Calculated properties

Task: estimate the DFT (r2SCAN) result for Rb₈Hf₄AsF₂₁ (P3m1).
Answer: density 4.80 g/cm³, energy above competing phases 44 meV/atom and cohesive energy 5.00 eV/atom

Q: What does DFT (r2SCAN) give for RbBi₂O₂F₃ (Cmcm)?
A: The density is 7.25 g/cm³ and the cohesive energy is 3.87 eV/atom.

Q: What does DFT (r2SCAN) give for Zn₂PI (P4̄m2)?
A: The density is 4.71 g/cm³, the energy above competing phases is 28 meV/atom and the cohesive energy is 2.32 eV/atom.

Q: What does DFT (r2SCAN) give for Ti3Re2Ni (P-3m1)?
A: The density is 10.99 g/cm³, the cohesive energy is 6.08 eV/atom and the states at Fermi level is 0.475 per eV per atom.

Q: What does DFT (r2SCAN) give for Li₄HgP₂ (Pmn2₁)?
A: The density is 4.42 g/cm³, the energy above competing phases is 28 meV/atom and the cohesive energy is 2.54 eV/atom.

Q: What does r2SCAN+rVV10 give for CsBiF₆ (cesium hexafluorobismuthate) (R3̄)?
A: The density is 5.34 g/cm³, the energy above competing phases is -123 meV/atom and the cohesive energy is 3.53 eV/atom.

Task: estimate the DFT (r2SCAN) result for MgCd (Pmma).
Answer: density 5.44 g/cm³, energy above competing phases -19 meV/atom, cohesive energy 1.50 eV/atom and states at Fermi level 0.27 per eV per atom

Q: What does DFT (r2SCAN) give for Ca₄IrN₃ (P2₁/m)?
A: The density is 4.53 g/cm³, the energy above competing phases is 13 meV/atom, the cohesive energy is 4.59 eV/atom and the states at Fermi level is 0.10 per eV per atom.